First-principles data

1. Al₄CdSb₄Se (space group No. 160): DFT (LDA) effective mass of electrons 0.09 m0
2. carbon dioxide-III, +2.4% [100] uniaxial strain: HSE06+D3 (remark: doubtful: two programs disagree under rev-vdW-DF2) length of lattice vector b 4.942 angstrom
3. Pu₂SOF₂ (space group No. 115), ordered P4̄m2 structure with 100% unlike-atom pairs: hybrid DFT (HSE06) (remark: doubtful: it includes the strain energy of another functional's geometry) energy relative to the P4̄m2 ordering with 33% unlike pairs -170.2 meV/atom
4. SnNiPd₂ (space group No. 123): hybrid DFT (HSE06) (remark: without LO-TO splitting) highest phonon wavenumber at q = 0 (without LO–TO splitting) 217 cm⁻¹
5. AlBN₂ (space group No. 115), +3% biaxial strain in (110), no Poisson relaxation: HSE06@PBE computed electronic band gap 3.80 eV
6. NdOI (space group No. 129): rev-vdW-DF2 computed electronic band gap 0.00 eV
7. Sn₂MnO₂Cl₂ (space group No. 12), two-up, one-down spin sequence: hybrid DFT (HSE06) maximum site-projected spin moment 4.545 μB, energy relative to the ferromagnetically initialized state -7.809 meV per Mn atom
8. Hg2Pb3SnS6 (space group P3m1): DFT (LDA) (remark: doubtful: it includes the strain energy of another functional's geometry) ΔEf -0.66 eV per atom
9. InNbHfC (space group No. 164): DFT (r2SCAN) ΔEf -0.70 eV per atom
10. InZn₂Sb₂ (space group No. 139), +1.2% (110) biaxial strain: DFT (r2SCAN) computed electronic band gap 0.00 eV
11. NbSn₂TiSe₈ (space group No. 156), cell parameters taken from TiSn₂NbS₈: BEEF-vdW electronic DOS in a window of about ±0.4 eV centered on the Fermi energy 0.326 states/eV per atom
12. Ni₃GeS₄ (space group No. 25): PBEsol+DMFT computed electronic band gap 0.00 eV
13. Ni₄PtFe (space group No. 12), +5.4% shear deformation between [001] and [010]: DFT-PBEsol avg. NN distance rNN 2.438 angstrom, shortest Pt nearest-neighbour distance 2.497 angstrom, longest Pt bond length in the first coordination shell 2.596 angstrom
14. Mg4La2PtCd (space group Amm2): AM05 electronic DOS in a window of about ±0.2 eV centered on the Fermi energy 0.636 states/eV per atom
15. C₂F₆Zn (space group No. 14), pressure: 2 GPa: r²SCAN+D3(BJ) (remark: doubtful) effective mass of electrons 2.02 m0
16. Rh₅Co₃ (space group No. 123): DFT-PBEsol electronic DOS in a window of about ±0.2 eV centered on the Fermi energy 1.543 states/eV per atom, spin polarization near the Fermi level 0.57 %, maximum site-projected spin moment 1.431 μB
17. Sn₄CuAu₂ (space group No. 12), +4.5% biaxial strain in (010), no Poisson relaxation: PET-OMat-S (machine-learned potential) strain energy Es 34.20 meV/atom, ⟨σ∥⟩ (tension positive) 4.402 GPa
18. RbCs₃Se₂ (space group No. 72): DFT (r2SCAN) effective mass of electrons 0.34 m0
19. TaNbSe5 (space group P4/nmm): r²SCAN0 computed electronic band gap 0.50 eV
20. InGa2Al3As6 (space group P3m1), on the lattice of InGa2Al3P6: hybrid DFT (HSE06) computed electronic band gap 1.55 eV
21. Ga₄InP₂As₃ (space group No. 44): hybrid DFT (HSE06) longest Ga bond length in the first coordination shell 2.457 angstrom
22. ScInS2 (space group R3m): hybrid DFT (HSE06) computed electronic band gap 0.87 eV
23. As₂S₂Se (space group No. 160), -0.5% (0001) biaxial strain: HLE17 (remark: doubtful) harmonic average of the effective mass of holes over crystal directions 0.599 m0
24. CdCu₂SiTe₄ (space group No. 40), +6.75% shear deformation between [100] and [010]: hybrid DFT (HSE06) computed electronic band gap 1.19 eV
25. wurtzite-derived β-copper gallium oxide, under uniaxial strain of -2.4% in the [001] direction, other dimensions fixed: PET-OMat-S (machine-learned potential) strain energy Es 4.079 meV/atom, uniaxial stress σ (positive in tension) -4.430 GPa
26. Zr₂HfSiC₄ (space group No. 156): r²SCAN-L ΔEf -0.30 eV per atom
27. CdZn2STe2 (space group C222): r²SCAN+SOC (remark: doubtful: it includes the strain energy of another functional's geometry) ΔEf -0.47 eV per atom
28. VYNO (space group No. 123): hybrid DFT (HSE06) magnetic moment per atom 0.00 μ_B/atom
29. indium(III) nitride (space group No. 216), +2.25% shear deformation between [110] and [001]: MS-PBEl strain energy Es 1.711 meV/atom, shearing stress (τ) 1.570 GPa
30. FeRuBa₂O₆ (space group No. 225), +1.5% [111] uniaxial strain: r²SCAN+rVV10 maximum site-projected spin moment 4.042 μB
31. CdErCsTe₃ (space group No. 63), +1.5% [001] uniaxial strain: hybrid DFT (HSE06) magnetic moment per atom 0.50 μ_B/atom
32. RhW (space group No. 51): PET-OMAD-S (machine-learned potential) lowest q = 0 optical phonon frequency ν_opt (minus sign if imaginary) 51.65 cm⁻¹